Computed values

[PBEsol + defect scattering theory] AlNi (#221), Rh_Ni (remark: not checked against measurements): dilute-limit defect resistivity per at.% = 2.24 μΩ cm per at.%
[binary-encounter-Bethe (BEB) theory on Hartree-Fock orbitals with an ωB97M-V threshold] gaseous ReO2F2, name: difluorodioxorhenium (remark: not checked against measurements; its ionization threshold is unsure; Hartree-Fock's electronic state may differ from DFT's): total electron impact ionisation cross-section at 100 eV = 7.67 Å², total electron impact ionisation cross-section at 200 eV = 7.05 Å², total electron impact ionisation cross-section at 500 eV = 4.65 Å², total electron impact ionisation cross-section at 1000 eV = 2.96 Å²
[r2SCAN+rVV10] HfO₂ with the monoclinic P21/c structure and dual cation substitution by Y (3.12%) and Nb (3.12%), cell and ions relaxed to zero stress, single Hf₃₀YNbO₆₄ SQS cell: effective coordination number of Y = 6.8, average bond length lav of Y = 2.246 Å, effective coordination number of Hf = 6.7, average bond length lav of Hf = 2.126 Å, effective coordination number of Nb = 6.5, average bond length lav of Nb = 2.043 Å
[binary-encounter-Bethe (BEB) theory on Hartree-Fock orbitals with an ωB97M-V threshold] gaseous IF7, name: iodine heptafluoride (remark: not checked against measurements): total electron impact ionisation cross-section at 200 eV = 8.85 Å², total electron impact ionisation cross-section at 500 eV = 6.07 Å², total electron impact ionisation cross-section at 1000 eV = 3.92 Å²
[r2SCAN meta-GGA] Zn impurity at the (101̄2) symmetric tilt boundary with [12̄10] tilt axis in hexagonal close-packed Ru, solute replacing Ru at 1.9 Å from the GB plane, coverage of 1 atom per 0.69 nm² (remark: this method missed its lab check): dopant or impurity segregation energy, bulk Ru substitutional site as zero (negative if trapped) = -0.27 eV
[RPBE//r2SCAN+rVV10] unmodified β-Ga₂O₃(010) surface, reaction Ga* + B(CH3)3(g) → [1 B in Ga's place]* + Ga(CH3)3(g) at a top Ga atom (originally bonded to 3 O), surface unit cell of 1.37 nm² (remark: not checked against measurements; the surface is metastable, as it has a lower form): conversion reaction energy = -1.33 eV
[r2SCAN+rVV10//rev-vdW-DF2] layer of CO adsorbed on the silicon-terminated (021) face of C49-TiSi₂ (indexed with a < c < b), 1.36 nm² surface supercell (remark: not checked against measurements): mean adsorption energy (per adsorbate, negative for favorable adsorption) at a surface density of 11.1 nm⁻² = -0.90 eV, mean adsorption energy (per adsorbate, negative for favorable adsorption) at a surface density of 11.8 nm⁻² = -0.84 eV
[r2SCAN meta-GGA] amorphous indium gallium zinc oxide with an atomic ratio of In:Ga:Zn = 3:1:1, O atom (bonded to 3 In and 1 Zn; 1.70 Å from the defect) at an O vacancy (charge +2; the missing O was bonded to 2 In and 2 Zn; nearest metals In at 2.2 Å, In at 2.3 Å, Zn at 2.4 Å, Zn at 2.8 Å and Zn at 3.0 Å) (remark: not checked against measurements; a learned potential made the glass; without the cell's charged background, about 0.2 eV higher per unit of positive charge; with the core hole its sign may differ): initial-state O 1s core-level binding energy shift relative to the O average in the defect-free film = 0.55 eV, initial-state O 1s core-level shift (CLS) from the same atom's binding energy in the pristine structure = 0.43 eV
[HSE06 hybrid DFT] B4 OZn, V_Zn–Cu_Zn complex, charge -2, spin 1/2, about Cs symmetry, nucleus: Zn with 4 O at 1.95 to 1.98 Å, 3.23 Å from the atom with the most spin, mean of 2 alike: eQV_zz/h (⁶⁷Zn) = 4.20 MHz, asymmetry parameter of the electric-field-gradient (EFG) tensor = 0.78, site spin magnetisation (Voronoi-cell integration) = -0.001 electrons
[r2SCAN ΔSCF on r2SCAN+rVV10 geometries] adsorbate-free Ge(100) with buckled Ge-Ge dimers in a p(2×2) arrangement, Cl atom (in Cl3Si; bonded to Si; one of 3 alike) of reacted SiCl4 (split into Cl3Si (on Ge) and Cl (on Ge)), adsorbed at a surface density of 0.78 × 10¹⁴ per cm² (remark: not checked against measurements; other products may be lower): Cl 2p3/2 binding energy shift relative to Cl bonded to Si in gas-phase SiCl₄ = -2.16 eV, Cl 2p3/2 BE shift, initial-state part (reference: Cl bonded to Si in gas-phase SiCl₄) = -0.38 eV, screening term in ΔEB(Cl 2p3/2) relative to Si-bound Cl in SiCl₄(g) = -1.78 eV
[PBEsol on r2SCAN geometries] TaN(001)/m-HfO₂(001)/TaN(001) stack, model's 2 Ta atoms bonded to six N and two Ta in the electrode in a stack (remark: atoms' shifts narrowly missed their lab check; one small model of the interface; the stack has a lower, rebuilt form): avg. Ta 4f ΔBE (initial state, vs. electrode-interior avg.) = -0.29 eV, minimum initial-state ΔEB(Ta 4f) relative to the mean EB inside the electrode = -0.31 eV, maximum initial-state Ta 4f core-level shift relative to the mean line inside the electrode = -0.26 eV
[RPBE] Al (fcc) sigma-7 (321)[1̄11] symmetric tilt grain boundary with Cu solute, one solute per 1.19 nm² of boundary area (remark: the same calculation in r2SCAN missed its lab check): segregation energy at the preferred site with respect to the substitutional position in bulk Al (negative = exothermic) = -0.35 eV
[r2SCAN meta-GGA] Re (#194), vacancy-mediated migration of Ti, occupying the Re lattice site, associated with a missing Re atom (remark: not checked against measurements): migration energy for three-dimensional diffusion = 1.63 eV, peak energy of the highest impurity–vacancy exchange step, measured from the most strongly bound impurity–vacancy pair = 0.25 eV, impurity–vacancy binding energy (positive if attractive) = 0.27 eV
[r2SCAN+rVV10] Bi single atom on freestanding 1H-MoS₂ (monolayer) with a 21.8° tilt grain boundary of 5-7 dislocation cores and S-S bonds, adsorbed state, relaxed: Bader charge of Bi = 0.57 e, m_Hirshfeld(Bi) = 1.71 μB, net magnetic moment (spin) = 1 μB, d_min(Bi–S) = 2.55 Å
[r2SCAN with HSE06 band edges] tetragonal O₂Zr, Se_O, growth conditions chosen to minimise the dopant's formation energy, chemical potentials of -1.51 eV (Se) and -4.72 eV (O) referenced to the elements (remark: an unsure finite-size correction; not checked against measurements): energy of formation for net charge +6 with the electron chemical potential at the VBM = -10.96 eV
[r2SCAN+rVV10] charge-compensated Gd/Ti co-doped polar orthorhombic ZrO₂ (Pca2_1) with Gd on 12.5% and Ti on 6.25% of cation sites and vacancies on 3.12% of O sites, cell and ions relaxed to zero stress, single Zr₂₆Gd₄Ti₂O₆₂ SQS cell (remark: not checked against measurements; the polar phase is strongly distorted): average high-frequency dielectric constant ε∞ = 4.99
[LDA on r2SCAN+rVV10 geometries] m-HfO₂ (1̄11) slab in vacuum (P21/c, 6 cation layers), 2 substitutional Al (Hf site, central layers) and 1 V_O per 44 Å² supercell, clean slab (remark: not checked against measurements): Al solution energy referenced to α-Al2O3 and m-HfO₂ = 1.601 eV per Al, magnitude of the change in the vacuum-level step ΔE_vac due to doping = 0.06 eV
[RPBE//rev-vdW-DF2] reaction RhCp(CO)2(g) + 15/2 H2(g) → Rh(s) + 2 CO(g) + 5 CH4(g) (remark: this method missed its lab check, putting depositions too far uphill): electronic reaction energy ΔEr = -5.15 eV, Gibbs free energy of reaction at 200 °C and 1 bar partial pressure of each gas = -3.60 eV, Gibbs free energy of reaction at 300 °C and 1 bar partial pressure of each gas = -3.49 eV, Gibbs free energy of reaction at 400 °C and 1 bar partial pressure of each gas = -3.36 eV
[transition-state theory on rev-vdW-DF2//r2SCAN+rVV10] amorphous SiO₂ with 4.1 OH per 100 Å² of surface, MoO2Cl2 adsorbed on a full inhibitor layer of 1,3-diisopropylimidazol-2-ylidene (bound by IiPr + H* → C9H17N2*; 0.7 per nm²), 1.45 nm² surface unit cell (remark: not checked against measurements; one patch of a glass that a learned potential made; the slab has a lower form; with estimated vibrations): Arrhenius activation energy for molecular desorption (400 °C) = 1.16 eV, log10(k_des/s⁻¹) for molecular desorption at 250 °C = 6.1, log10(k_des/s⁻¹) for molecular desorption at 400 °C = 8.6, log10(k_des/s⁻¹) for molecular desorption at 550 °C = 10.2
[r2SCAN+rVV10] tetragonal P4mm PbTiO₃(001) ferroelectric capacitor with Pt(001) electrodes under short-circuit boundary conditions, 17 cation planes thick, ending in PbO, fcc Pt strained to fit the film, abrupt single-domain model, with Ca in place of all the outermost cations at its top interface, polarized away from the top interface, at the interface that the polarization points toward (remark: not checked against measurements): distance between the film's outermost cation plane and the first electrode plane = 2.68 Å, rumpling of the electrode's first atomic plane = 0.03 Å, areal charge density σ of the nearer electrode half from Bader analysis = -2.01 e/nm², average net Bader charge of the outermost O in the film = -1.16 e, largest outward offset of the film's O from its terminal cation layer = -0.43 Å
[r2SCAN + T-matrix and Boltzmann transport] β-Si3N4 (P63/m), H on N's site, 2c (on the threefold axis) N site, neutral, H relaxed off the site, averaged over directions (remark: this method missed its lab check; this method makes the pure crystal's conductivity far too high; rough, as an atom is too loosely held to be harmonic): 300 K lattice thermal conductivity at a defect density of 1E17 cm-3 = 204 W/mK, lattice thermal conductivity κL (300 K, 1e18 defects/cm³) = 199 W/mK, lattice thermal conductivity κl (300 K, 1e19 defects/cm³) = 162 W/mK, κL at 300 K with 1 × 10²⁰ defects/cm³ = 75.8 W/mK
[r2SCAN meta-GGA] one excess Zn atom in amorphous Si-rich silicon nitride (SiN) hydrogenated to 13 at.% H, q = +2, average of the lowest-energy sites of the cells (remark: the glass is a bond-switching model): net magnetic moment (spin) = 0 μB
[r2SCAN ΔSCF] HfZrO4 (Pc), N on O's site next to a vacancy of O, polar orthorhombic phase, Hf and Zr in alternate (001) planes, charge +1, on the O site with 2 Hf at 2.04 to 2.13 Å and 1 Zr at 2.17 Å and the O site with 2 Hf at 2.13 to 2.25 Å and 2 Zr at 2.13 to 2.26 Å, atom: Zr with 5 O at 2.06 to 2.17 Å and 1 N at 2.13 Å, 2.1 Å from the defect (remark: such values missed their lab check, which had only other elements): Zr 3d core-level shift relative to the perfect crystal = -0.28 eV, initial-state contribution to the Zr 3d core-level shift relative to the perfect crystal = -0.17 eV, final-state relaxation contribution to the Zr 3d BE shift from the perfect-lattice value = -0.11 eV
[LDA on r2SCAN geometries] InN (#186), (0001) intrinsic stacking fault with ...ABABCBCB... stacking, 3% compressive strain normal to the plane, including the work done against the constant normal stress: change in electron potential energy across the fault in the direction of the cation face = -0.121 eV
[PBE0-D3(BJ)//ωB97X-D3(BJ)] reaction TiOCl₂(g) + e⁻ → TiOCl(g) + Cl⁻(g) (remark: not checked against measurements): thermodynamic energy threshold E_thr at 0 K = 0.99 eV
[r2SCAN meta-GGA] HfO₂, tetragonal, S.G. P42/nmc, 6.25% of cation sites occupied by Ti, in-plane cell vectors of the polar phase's (001) plane scaled by -2% biaxial strain, own orientation of lowest energy, one special quasi-random Hf₃₀Ti₂O₆₄ cell (remark: not checked against measurements; the tetragonal cell is distorted, and is tetragonal only on average): average high-frequency dielectric constant ε∞ = 4.76
[dielectric-dependent range-separated hybrid r2SCAN] Se_Mo in free-standing monolayer Janus 2H-MoSSe (remark: such values missed their lab check): ε(-/2-) − Ev = 2.75 eV, Ec − ε(-/2-) = -0.16 eV, CTL (-1/-2) w.r.t. vacuum = -3.58 eV
[r2SCAN + Boltzmann transport with a constant mean free path] C₂Cl₅La₄ (#71), structure optimized with r2SCAN, axes chosen so that c > b > a (remark: this method missed its lab check; without dispersion, so weakly bound layers or chains may lie too far apart; may not be converged; so anisotropic that a polycrystal's value can lie far from the mean; numerically unsure, as it hardly conducts in one direction): apparent Hall density at T = 295 K based on the magnitude of the average RH = 1.09 ×10²² cm⁻³
[ωB97X-D3(BJ)] gaseous B(OEt), name: ethoxoboron: zero-point vibrational energy (ZPVE) = 1.968 eV
[RPBE at r2SCAN's lattice] diamond (C), O_C–Mg_C complex, charge state -1, Cs symmetry: average O–C bond length over 2 bonds to the defect O = 1.432 Å
[harmonic transition-state theory on r2SCAN+rVV10//rev-vdW-DF2] the reaction cyclo[C(CH3)(SiI3)CHCHCHCH]* → (MeCp)* + SiI3* on Si-terminated PtSi(011) (axes b < a < c) (remark: the same calculation in rev-vdW-DF2 missed its lab check on barriers; a pose with a barely broken bond is lower): common logarithm of the rate constant of the back reaction in s⁻¹ per site, at 300 °C and unit coverages = -6.8
[r2SCAN meta-GGA] O₄SnZn₂ (#91), Ca_Zn, at the 4c position, 4 × O at ⟨d⟩ = 1.99 Å: closest calcium–oxygen distance, charge state 0 = 2.17 Å, calcium displacement from the lattice site in the 0 charge state = 0.02 Å